DFT results

Si-I, Zr_i defect, spin-3/2 center with charge +1 and near-Td symmetry by PBEsol on HSE06 geometries => net spin on all the Si atoms 2.44 electrons, net spin on all the Zr atoms 0.56 electrons